First-principles data

Compound	Space group	Case	Functional	Remark	Result
initially bare cubic TaN(100), after replacing 2.6 N per nm² by 3 F each	-	0.77 nm² cell	rev-vdW-DF2//r²SCAN+rVV10	r2SCAN+rVV10's magnetism here may be an artefact; the starting surface has a lower form	work function 5.55 eV; change in work function from the unmodified surface 2.04 eV
O/Cu(111) with 1.5 O atoms nm⁻² adsorbed on the originally clean surface	-	surface area of 0.66 nm² per cell	r²SCAN+rVV10	this method missed its lab check on level shifts	work function 5.24 eV; change in work function from the unmodified surface 0.29 eV
CH3O adsorbed on Si-terminated tetragonal WSi2(112)	-	in-plane cell area 1.24 nm²	rev-vdW-DF2	the surface itself rearranges	work function (5.6 per nm²) 3.88 eV; mean Bader charge per adsorbate (5.6 per nm²) -0.81 e; work function (6.4 per nm²) 3.69 eV; mean Bader charge per adsorbate (6.4 per nm²) -0.82 e; work function (7.2 per nm²) 3.50 eV; mean Bader charge per adsorbate (7.2 per nm²) -0.82 e
adsorbed NH on the (111) surface of platinum	-	in-plane cell area 1.29 nm²	rev-vdW-DF2	the surface itself rearranges; may be far too high, as forms that rebuild the surface were set aside	work function (13.2 per nm²) 2.86 eV; mean Bader charge per adsorbate (13.2 per nm²) -0.50 e
Mo	Im-3m, No. 229	freestanding 4.01-nm-thick (110)-oriented thin film, 18 ML thick	PBEsol on rescaled r²SCAN geometries	this method missed its lab check on elements' work functions	work function 4.67 eV
Al grown pseudomorphically on monolayer WSe2	-	film thickness of 2 monolayers	r²SCAN+rVV10	-	work function 4.12 eV; shortest distance from the first layer to substrate Se 2.64 Å; Bader charge per atom of the first layer 0.17 e; magnitude of the top layer's Hirshfeld spin moment per atom 0.00 μB
surface-bound NO on the mixed Ni/Si-terminated (111) plane of NiSi	-	in-plane cell area 1.16 nm²	rev-vdW-DF2	the surface itself rearranges	work function (6.9 per nm²) 6.40 eV; mean Bader charge per adsorbate (6.9 per nm²) -2.07 e; work function (8.6 per nm²) 6.27 eV; mean Bader charge per adsorbate (8.6 per nm²) -1.61 e
surface-bound SiH layer on (010)-oriented ScSi with scandium–silicon termination (unit cell with c < a < b)	-	in-plane cell area 1.16 nm²	rev-vdW-DF2	-	work function (0.9 per nm²) 3.40 eV; mean Bader charge per adsorbate (0.9 per nm²) -0.91 e; work function (3.4 per nm²) 4.45 eV; mean Bader charge per adsorbate (3.4 per nm²) -0.74 e; work function (4.3 per nm²) 4.48 eV; mean Bader charge per adsorbate (4.3 per nm²) -0.63 e
NbP	I41md, No. 109	freestanding [100]-oriented nanowire, 0.99 nm in diameter,, Nb8P8 per period, 16 atoms in total	DFT-r2SCAN	this method missed its lab check on elements' work functions; magnetic here, unlike the bulk, perhaps spuriously	work function 4.35 eV
an adlayer of atomic Al on Al/Rh-terminated RhAl(110)	-	1.01 nm² cell	rev-vdW-DF2	-	work function (1.0 per nm²) 4.64 eV; mean Bader charge per adsorbate (1.0 per nm²) 1.00 e; work function (4.0 per nm²) 4.10 eV; mean Bader charge per adsorbate (4.0 per nm²) 0.92 e; work function (11.9 per nm²) 4.58 eV; mean Bader charge per adsorbate (11.9 per nm²) 0.39 e
N(CH3)2 adlayer on the Si-terminated NiSi2 (111) facet	-	in-plane cell area 1.15 nm²	rev-vdW-DF2	the surface itself rearranges; a forced packing, past saturation	work function (6.9 per nm²) 3.32 eV; mean Bader charge per adsorbate (6.9 per nm²) -0.74 e
pseudomorphic Ir on Re(0001)	-	3 monolayers	r²SCAN+rVV10	-	work function 5.63 eV; shortest distance from the first layer to substrate Re 2.67 Å; Bader charge per atom of the first layer -0.24 e; magnitude of the top layer's Hirshfeld spin moment per atom 0.00 μB; top layer's d-band centre relative to the Fermi level -2.24 eV
O/Al(110) with 13.3 O atoms nm⁻² adsorbed on the originally clean surface	-	surface area of 0.90 nm² per cell	rev-vdW-DF2//r²SCAN+rVV10	a rebuilt layer, which a real surface needn't reach; r2SCAN+rVV10 missed its lab check on level shifts	work function 4.51 eV; change in work function from the unmodified surface 0.25 eV
pseudomorphic Cu on W(100)	-	2 monolayers	r²SCAN+rVV10	the slab's magnetism may be an artefact	work function 3.67 eV; shortest distance from the first layer to substrate W 2.66 Å; Bader charge per atom of the first layer -0.23 e; magnitude of the top layer's Hirshfeld spin moment per atom 0.00 μB; top layer's d-band centre relative to the Fermi level -2.46 eV
Rh lattice-matched in-plane to an Ni(100) substrate	-	1 ML	r²SCAN+rVV10	-	work function 5.27 eV; shortest distance from the first layer to substrate Ni 2.58 Å; Bader charge per atom of the first layer -0.12 e; magnitude of the top layer's Hirshfeld spin moment per atom 0.82 μB; top layer's d-band centre relative to the Fermi level -2.17 eV
Cl overlayer of adatoms on Si-terminated Mo3Si(110)	-	in-plane cell area 1.35 nm²	rev-vdW-DF2	the surface itself rearranges	work function (10.3 per nm²) 5.43 eV; mean Bader charge per adsorbate (10.3 per nm²) -0.64 e; work function (11.8 per nm²) 5.46 eV; mean Bader charge per adsorbate (11.8 per nm²) -0.62 e
layer of P adatoms on tetragonal MoSi2(110) with Mo/Si termination	-	in-plane cell area 1.25 nm²	rev-vdW-DF2	-	work function (0.8 per nm²) 4.64 eV; mean Bader charge per adsorbate (0.8 per nm²) -1.11 e; work function (2.4 per nm²) 4.95 eV; mean Bader charge per adsorbate (2.4 per nm²) -1.09 e; work function (5.6 per nm²) 5.62 eV; mean Bader charge per adsorbate (5.6 per nm²) -0.99 e
an adlayer of CH3O on Si-terminated TiSi(210) (axes b < c < a)	-	0.97 nm² cell	rev-vdW-DF2	-	work function (4.1 per nm²) 3.78 eV; mean Bader charge per adsorbate (4.1 per nm²) -0.52 e; work function (6.2 per nm²) 3.24 eV; mean Bader charge per adsorbate (6.2 per nm²) -0.69 e; work function (8.2 per nm²) 2.77 eV; mean Bader charge per adsorbate (8.2 per nm²) -0.74 e
ZrN	Fm-3m	free-standing 0.4 nm thick (111) film, 3 atomic layers, both faces Zr-terminated	DFT-r2SCAN	this method missed its lab check on elements' work functions; magnetic here, unlike the bulk, perhaps spuriously	work function 4.37 eV
Nb lattice-matched in-plane to an Al(111) substrate	-	film thickness of 3 monolayers	r²SCAN+rVV10	-	work function 4.93 eV; shortest distance from the first layer to substrate Al 2.85 Å; magnitude of the top layer's Hirshfeld spin moment per atom 0.00 μB; top layer's d-band centre relative to the Fermi level 0.86 eV
CH3C adsorbed on Al-terminated γ-TiAl(110)	-	in-plane cell area 1.37 nm²	rev-vdW-DF2	-	work function (0.7 per nm²) 4.13 eV; mean Bader charge per adsorbate (0.7 per nm²) -1.78 e; work function (2.9 per nm²) 3.75 eV; mean Bader charge per adsorbate (2.9 per nm²) -1.82 e; work function (4.4 per nm²) 3.62 eV; mean Bader charge per adsorbate (4.4 per nm²) -1.79 e
Ir	Fm-3m	free-standing 0.68 nm thick (110) film, 5 atomic layers, with 9.5 F atoms/nm² adsorbed in an ordered layer on the top face	RPBE on rescaled r²SCAN geometries	this method missed its lab check on elements' work functions	work function (mean of the top and bottom faces) 6.08 eV
adsorbed CH3C on the (0001) surface of ruthenium	-	in-plane cell area 1.02 nm²	rev-vdW-DF2	-	work function (5.9 per nm²) 3.98 eV; mean Bader charge per adsorbate (5.9 per nm²) -0.42 e; work function (6.9 per nm²) 3.89 eV; mean Bader charge per adsorbate (6.9 per nm²) -0.42 e; work function (7.9 per nm²) 3.79 eV; mean Bader charge per adsorbate (7.9 per nm²) -0.41 e
(10-12) facet of TaSi2, Si-terminated, with adsorbed Si atoms	-	in-plane cell area 1.53 nm²	rev-vdW-DF2	lies above a mixture of thinner and denser layers in rev-vdW-DF2	work function (2.0 per nm²) 4.92 eV; mean Bader charge per adsorbate (2.0 per nm²) -0.12 e
TiN (100) surface, bare before adsorption, with 2.8 × 10¹⁴ H atoms/cm² adsorbed	-	surface area of 0.71 nm² per cell	rev-vdW-DF2//r²SCAN+rVV10	-	work function 4.70 eV; change in work function from the unmodified surface 1.52 eV
Ni2Si	Pnma, No. 62	freestanding 0.7-nm-thick (001)-oriented thin film, atomic layers: 12, termination: Ni on Si (both surfaces), as-cut outer layer spacing: 0.64 Å	RPBE on rescaled r²SCAN geometries	this method missed its lab check on elements' work functions	work function 4.56 eV
one Al atom on free-standing graphene with a V_1 defect (single C vacancy)	-	adatom binding site, substrate supercell of 71 atoms	r²SCAN+rVV10	-	work function (on the atom's side) 4.53 eV
V lattice-matched in-plane to an Co(0001) substrate	-	film thickness of 2 monolayers	r²SCAN+rVV10	-	work function 5.64 eV; shortest distance from the first layer to substrate Co 2.59 Å; Bader charge per atom of the first layer 0.26 e; magnitude of the top layer's Hirshfeld spin moment per atom 0.16 μB; top layer's d-band centre relative to the Fermi level 0.72 eV
CH3C adlayer on the Al-terminated Al3Ta (110) facet	-	in-plane cell area 1.4 nm²	rev-vdW-DF2	the surface itself rearranges; lies above a mixture of thinner and denser layers in rev-vdW-DF2	work function (8.6 per nm²) 3.50 eV
an adlayer of atomic H on Rh(211)	-	1.07 nm² cell	rev-vdW-DF2	-	work function (20.6 per nm²) 5.53 eV; mean Bader charge per adsorbate (20.6 per nm²) -0.10 e; work function (22.5 per nm²) 5.49 eV; mean Bader charge per adsorbate (22.5 per nm²) -0.10 e; work function (23.4 per nm²) 5.37 eV; mean Bader charge per adsorbate (23.4 per nm²) -0.09 e
pseudomorphic Ag on Rh(100)	-	2 monolayers	r²SCAN+rVV10	-	work function 4.41 eV; shortest distance from the first layer to substrate Rh 2.86 Å; Bader charge per atom of the first layer 0.05 e; magnitude of the top layer's Hirshfeld spin moment per atom 0.00 μB; top layer's d-band centre relative to the Fermi level -4.52 eV
Al3Sc	Pm-3m, No. 221	freestanding [110]-oriented nanowire, 0.55 nm in diameter,, Al6Sc2 per period, 8 atoms in total	RPBE on rescaled r²SCAN geometries	this method missed its lab check on elements' work functions	work function 3.42 eV